Calculated properties

monoclinic Zr2V2C3 (No. 12), single germanium impurity atom
functional: r2SCAN
C-site substitutional solution enthalpy of Ge: 2.18 eV
C-site substitutional solution enthalpy of Ge at solute saturation: 3.41 eV
relaxation volume of Ge on the C site: 11.9 Å³